## La2PdCuGe2 in P-6m2
PET-OMat-S (machine-learned potential) results
formation energy: -0.8 eV/atom